Calculated properties

* BaZrN2 (I-42d): OFR2 harmonic mean of the directional hole effective masses 0.917 m_e
* C8H12O4 (#2), at 4 gigapascals: r2SCAN+D3(BJ) (remark: doubtful) harmonic mean of the directional hole effective masses 2.031 m_e
* Sn5SiGe6 (#156), -2% (0001) biaxial strain: r²SCAN unit cell dimension a 4.182 Å, c-axis length 21.12 Å, crystallographic density Dx 5.489 g/cm³, average nearest-neighbour interatomic distance 2.533 Å, minimum first-shell distance around Si 2.517 Å, longest Si–X distance (X = first-shell neighbor) 2.606 Å
* CTe2 (#60), at 2 gigapascals: r2SCAN+D3(BJ) longest C–X distance (X = first-shell neighbor) 1.907 Å, volume change -19.87 %
* Au2CdGeTe4 (#38): GGA-PBEsol E_form -0.04 eV per atom
* CuOF (#12), lattice fixed to that of AgOF: HSE calculated band-gap energy 0.31 eV
* V2Sn3Se10 (#164), at 4 gigapascals: LDA density of states N(E) averaged over approximately EF ± 0.4 eV 0.433 states/eV per atom, DOS spin polarization near EF 62.24 %, largest atomic spin magnetic moment 1.234 μ_B
* SnPt3Te8 (P2/m): r²SCAN minimum first-shell distance around Sn 2.918 Å, longest Sn–X distance (X = first-shell neighbor) 2.942 Å
* Hf2MoGe2 (#127): GGA-PBEsol min. optical phonon freq. at Γ (imag. as negative) 54.93 cm⁻¹
* Ta2Ti5 (#12): r²SCAN calculated band-gap energy 0.00 eV
* Zr6CrAs2 (#189), at 5 gigapascals: r²SCAN cell volume per atom 18.9 A^3/atom
* Co3Si (P63/mmc), +3% uniaxial strain along [0001], other dimensions held: HSE density of states N(E) averaged over approximately EF ± 0.2 eV 0.499 states/eV per atom, strain energy per atom 14.03 meV atom⁻¹, σ_uniaxial (tensile > 0) 14.64 GPa
* Y5S6 (#12), strained +1.12% in shear between [010] and [001]: MS-PBEl density of states N(E) averaged over approximately EF ± 0.4 eV 0.350 states/eV per atom
* Ti3InO (Cmcm), at 3 GPa: GGA-PBEsol density of states N(E) averaged over approximately EF ± 0.2 eV 0.589 states/eV per atom
* SrCu6F8 (#148), +0.75% (0001) biaxial strain: r²SCAN out-of-plane strain ε⊥ for the (0001) orientation -0.954 %
* Hf2Ti2SnS10 (#12), +0.8% (100) biaxial strain: r2SCAN+D3(BJ) longest Ti–X distance (X = first-shell neighbor) 2.513 Å, out-of-plane strain ε⊥ for the (100) orientation -0.560 %